Calculated properties

| crystal | symmetry | case | theory | ΔE relative to the Imm2 configuration [meV atom⁻¹] |
|---|---|---|---|---|
| GaAl2P3 | Cc, No. 9 | - | DFT (PBE) | -0.044 |
| GeSc2Se2Te2 | C2 | C2 order | DFT (PBEsol) | -0.320 |